DFT results

At the optB86b-vdW on r²SCAN geometries level, Si impurity in tantalum carbide (TaC) [#225] (rich limits from the elemental reference phases or the onset of spontaneous vacancy formation, neglecting secondary compound phases) (remark: the same calculation in r2SCAN missed its lab check) shows an equilibrium activation energy for diffusion by the C vacancy mechanism, relative to its most stable site (Ta-rich limit) of 3.88 eV and a Q (V_C mechanism, equilibrium, C-rich, from the most stable site) of 5.66 eV.